Computed values

| crystal | symmetry | case | functional | remark | result |
|---|---|---|---|---|---|
| MgCoF₅ | #15 | - | r2SCAN | not the ground state | theoretical largest gap near E_F 1.288 eV; theoretical energy of the lowest unoccupied state relative to the highest occupied state 1.288 eV |
| BaSeS | P21/m | - | r²SCAN+D3(BJ) | - | lattice parameter a 4.364 Å; unit cell dimension b 4.360 Å; c-axis lattice parameter 9.765 Å; D_calc 4.554 g cm⁻³; mean nearest-neighbour (NN) spacing 2.586 Å; average nearest-neighbor distance for selenium atoms 2.272 Å |
| CaB₂NbO₆ | #148 | - | rev-vdW-DF2 | - | density of electronic states g(E) within roughly 0.4 eV on either side of the Fermi level 0.686 states/eV per atom |
| YbIn₃ | - | (111) slab, approx. thickness 8 Å, Pb instead of the outermost In | PBEsol | doubtful | work function φ 3.78 eV |
| CeAgSi₂ | #63 | (001) surface plane, 8.3 Å thick film | vdW-DF2 | - | theoretical E_gap 0.00 eV |
| ordered K₀.₅Na₀.₅HgBr₃ | #148 | (112̄0) surface plane, 7.1 Å thick film | HSE12+SOC | - | theoretical E_gap 4.02 eV |
| NaInGe | #216 | Na-site Cd, 1-in-8 replacement | r²SCAN+SOC | - | density of electronic states g(E) within roughly 0.4 eV on either side of the Fermi level 0.137 states/eV per atom |
| Sc4MgCdS8 | F-43m | - | PBEsol | - | D_calc 3.172 g cm⁻³; mean nearest-neighbour (NN) spacing 2.495 Å; lattice parameter a 10.63 Å; average nearest-neighbor distance around Cd (CN = 4) 2.491 Å; average nearest-neighbor distance around Mg (CN = 4) 2.449 Å |
| ordered MoS₀.₅Te₁.₅ | #187 | neutral antisite Mo on the Te sublattice (site 3 of 3), 36-atom host supercell | r2SCAN | doubtful: the moment doesn't fit the electron count, so bands are partly filled on this k-mesh | total spin moment per cell 1.377 μB; maximum local spin moment 0.914 μB |
| Ta₂PdAl₃ | #194 | neutral Al monovacancy, 36-atom host supercell | r2SCAN | - | mean outward displacement of first-shell atoms from the defect site -0.041 Å; largest displacement magnitude among host-lattice atoms 0.230 Å |
| Ta₅RhPt₄ | #123 | - | r2SCAN | - | volume per atom 16.0 Å³ per atom |
| TaW₃S₅Se₃ | #6 | W-site vanadium (next to 2 S and 4 Se), 1-in-6 replacement | r²SCAN+D3(BJ) | - | lattice parameter a 5.637 Å; unit cell dimension b 3.260 Å; c-axis lattice parameter 12.55 Å; average distance from the dopant site to its 6 nearest neighbors 2.443 Å; relative change in mean atomic volume -0.409 % |